[r²SCAN] interstitial H near the interface of orthorhombic HfO2(100) on amorphous SiO2, 1.5 Å into the amorphous SiO2 from interface 2, bonded to 1 O at charge +1, bonded to 1 Hf + 1 Si at charge -1 (remark: one site in one model; a metastable level in HSE06; the H stays a proton, with its electrons on the stack's own atoms; its depth differs with its charge; the same calculation in HSE06 missed its lab check): thermodynamic transition level (0/-1) with respect to the valence band maximum of orthorhombic HfO2 = 1.91 eV